ordered SbTeSe0.25S0.75 (P1, #1)
functional: PET-OMAD-S+D3(BJ) (machine-learned potential)
remark: doubtful
energy of mixing ΔE_mix (reference states: SbTeSe and SbTeS, both in space group C2/m): 3.515 meV atom⁻¹